First-principles data

With r2SCAN ΔSCF on r2SCAN+rVV10 geometries, we obtain for a surface Ni atom (bonded to 5 Si, and to Al of the adsorbate; 0.1 Å below the adsorbate-free surface's top heavy atom) beside intact adsorbed AlMe2Cl on clean NiSi(010) surface (indexed in Pnma with b as the shortest axis) (adsorbed at an areal density of 0.89/nm²) (remark: its lab check passed, but had no case like this; the thin slab distorts; the surface is metastable, as it has a lower form; at best metastable, as a reacted form is lower) a nickel 2p3/2 core-electron binding energy shift (ΔCEBE) from the same level in the substrate of -0.36 eV, a Ni 2p3/2 CLS in the initial-state approximation, relative to the substrate peak of -0.41 eV and a core-hole screening contribution to the Ni 2p3/2 BE shift relative to the substrate signal of 0.05 eV.